At the r2SCAN level, Ta2NbVC3 [Cm] shows an average distance from the Nb site to its 4 nearest neighbors of 2.181 Å. According to r2SCAN, Sr2Nb2O7 [C2/m] has an average distance from the Nb site to its 4 nearest neighbors of 1.872 Å.